DFT-PBEsol run on (101) surface of α-cristobalite SiO2 with 4.9 Q³ silanols/nm², band of the twist of CH2 bonded to C and N (mixed with the twist of CH2 bonded to two C; the lower in wavenumber of 2 such; one mode per cell) at the reacting site after the step O-H* + SiMe3(NC4H8) → O-SiMe2(NC4H8)* + CH4, 1.6 nm² cell (remark: such values missed their lab check in r2SCAN+rVV10; the product may have lower forms) finished: harmonic frequency = 1179 cm⁻¹